r2SCAN+rVV10 predicts that Rb2MgGeBr6 [Fm-3m] has a formation enthalpy of -1.48 eV per atom.